Simulation summary

Q: What does DFT-HSE06 give for interstitial oxygen near the HfSiO<sub>4</sub>/Si(001) heterointerface (0.5 Å into the Si from interface 2, the lower (001) face of Si against HfSiO4, bonded to 3 Si at charge +2, bonded to 2 Si at charge -2) (remark: one site in one model; a metastable level; not converged with the cell's size; its depth differs with its charge; this method missed its lab check; includes rebonding)?
A: The vertical level above valence band of Si (charge +2 to +1) is 0.79 eV, the relaxation energy after the vertical transition (charge +2 to +1) is 0.56 eV and the mass-weighted displacement ΔQ between the charge states (+2/+1) is 7.7 amu^½ Å.

Q: What does DFT-HSE06 give for interstitial hydrogen near the SiO<sub>2</sub>/Si(111) heterointerface (0.8 Å into the Si from interface 1, bonded to 2 Si at charge +1, bonded to 1 Si at charge -1) (remark: one site in one model; a metastable level; this method missed its lab check)?
A: The vertical level above valence band of Si (charge 0 to +1) is 0.78 eV, the relaxation energy after the vertical transition (charge 0 to +1) is 0.28 eV and the mass-weighted displacement ΔQ between the charge states (+1/0) is 2.2 amu^½ Å.